crystal & space group & system & functional & remark & result \\
\hline
TiV6Mn2 & C2/m & (100) surface, 4.4 Å film & GGA-PBEsol & doubtful & net magnetic moment μ 0.65 μB/atom \\
(100)-oriented W₂IrRh surface & I4/mmm & slab thickness = 3.9 Å & r²SCAN & - & density of states N(E) averaged over approximately EF ± 0.2 eV 0.839 states/eV per atom \\
chlorargyrite (AgCl) & - & (001) surface, slab thickness = 16.3 Å & r²SCAN & - & avg. NN distance rNN 2.750 angstrom; film thickness (nucleus to nucleus) 14.04 angstrom; shortest interatomic distance 2.714 angstrom \\
Sc2Ir5P2 & P4/mmm & Au substituting for Ir (14-fold site), 1 in 20 & r2SCAN+SOC & doubtful: it includes the strain energy of another functional's geometry & substitution energy E_sub -0.02 eV \\
(101)-oriented Nb₄Ir₅Zn surface & P4/mmm & slab thickness = 8.5 Å & vdW-DF3-opt1 & - & density of states N(E) averaged over approximately EF ± 0.2 eV 0.957 states/eV per atom \\
(110)-oriented ordered RuGe₀.₂₅Si₀.₇₅ surface & P4/mmm & slab thickness = 6.2 Å & HSE & - & density of states N(E) averaged over approximately EF ± 0.2 eV 0.373 states/eV per atom \\
Sc₂Pt₂Ga & Immm & - & r²SCAN & - & cell parameter a 4.264 angstrom; b lattice parameter 5.491 angstrom; lattice constant c 7.749 angstrom; crystallographic density Dx 10.06 g/cm3; avg. NN distance rNN 2.643 angstrom; shortest interatomic distance 2.571 angstrom \\
BaInP & Pnma & (100) surface, 3.8 Å film & r2SCAN+SOC & - & VBM depth below vacuum 3.16 eV \\
Rh2In2Sn & - & (10-10) film, about 8 Å thick (on the ordered crystal's own axes), with Pb for the outermost In & HSEsol+SOC & - & density of states N(E) averaged over approximately EF ± 0.2 eV 0.383 states/eV per atom \\
HfZrSn2Se8 & P3m1 & Sb substituting for Se (site 7 of 8), 1 in 32 & r²SCAN & doubtful: it includes the strain energy of another functional's geometry & substitution energy E_sub 2.88 eV \\
Pd₂Ni₂GeSi & P4mm & Fe at the Ni position, 1 of 8 replaced & HSE & - & density of states N(E) averaged over approximately EF ± 0.4 eV 0.199 states/eV per atom \\
C15 TaV₂ & Fd-3m & Nb at the Ta position, 1 of 8 replaced & HSE12 & - & density of states N(E) averaged over approximately EF ± 0.4 eV 0.997 states/eV per atom \\
Hf₃VTe₈ & R-3m & - & r2SCAN+D3(BJ) & doubtful & net magnetic moment μ 0.00 μB/atom \\
Sr₅AgZn₄ & P4/mmm & - & r²SCAN & - & V/N 29.3 Å3/atom \\
MgZrN₂ & Pnma & - & HISS & - & theoretical lowest direct band-gap energy E_dir 3.102 eV \\
Ga₆N₂As₃Sb & Pmm2 & - & AM05 & - & V/N 19.4 Å3/atom \\
Hf10VSnSb4 & C2 & P substituting for Sb, 1 in 8 & rev-vdW-DF2 & - & density of states N(E) averaged over approximately EF ± 0.4 eV 0.807 states/eV per atom \\
CsLiCd₃O₄ & Cm & neutral Cd vacancy (site 1 of 3), 27 atoms per supercell & r²SCAN & - & avg. 1NN radial relaxation around the defect (+ outward, − inward) 0.292 angstrom; largest displacement of a host atom 0.429 angstrom \\
Pb₂GeSe₄ & Ama2 & - & r²SCAN & - & E_form -0.51 eV/atom \\
Sr₂CaCu₂ & P4/mbm & La at the Ca position, 1 of 6 replaced & r²SCAN & - & density of states N(E) averaged over approximately EF ± 0.4 eV 0.673 states/eV per atom \\
Hf₆CuAs₂ & P31m & neutral Hf vacancy (11-fold site), 27 atoms per supercell & r2SCAN+rVV10 & - & density of states N(E) averaged over approximately EF ± 0.4 eV 0.720 states/eV per atom \\
GaAl6P2As5 & Imm2 & neutral Al vacancy (site 1 of 6), 28-atom cell, from the pure elements & MACE-MPA-0 (machine-learned potential) & doubtful: the cell, or its vacuum, may be too small for this result & formation energy 3.29 eV \\
BiSbTe₃ & - & sheet & GGA-PBEsol & - & electron effective mass 0.09 m0 \\
Zn₈S₄Se₃Te & P3m1 & neutral S vacancy (site 3 of 4), 48 atoms per supercell & r²SCAN & - & theoretical maximum gap around the Fermi energy 0.777 eV; theoretical HOMO-LUMO energy gap ΔEHL 0.777 eV \\
CaPd₆Bi & P4/mmm & - & HSE & - & density of states N(E) averaged over approximately EF ± 0.4 eV 0.270 states/eV per atom \\
Hf₄InC₂Sb & - & (11-20) film, film thickness ~8 Å, plane indexed on the ordered lattice, Bi replacing the outermost Sb atoms & HSE & - & workfunction 3.66 eV \\
GeBi₄S₇ & Cm & neutral Ge-on-S antisite defect (site 5 of 7), 36-atom host supercell, chemical potentials taken from the elemental phases & rVV10 & - & formation energy 2.42 eV \\
(010)-oriented Cd₂Hg₂ZnS₅ surface & Cm & slab thickness = 4.1 Å & HSE & - & electron affinity 3.68 eV \\
CdHgS2 & P-4m2 & (100) surface, 14.5 Å film & PET-OMat-S (machine-learned potential) & - & specific surface energy 0.26 J/m² \\
Ti₂ZnN MAX phase & - & As at the N position, 1 of 8 replaced & GGA-PBEsol & - & density of states N(E) averaged over approximately EF ± 0.4 eV 0.583 states/eV per atom \\
(11-20)-oriented ZrNb₃Al₂C₂ surface & P3m1 & slab thickness = 7.8 Å & GGA-PBEsol & - & workfunction 3.40 eV \\
IrCuIn₄ & Fmmm & neutral In-on-Ir antisite defect, 24 atoms per supercell & r²SCAN & - & avg. 1NN radial relaxation around the defect (+ outward, − inward) 0.137 angstrom; largest displacement of a host atom 0.203 angstrom \\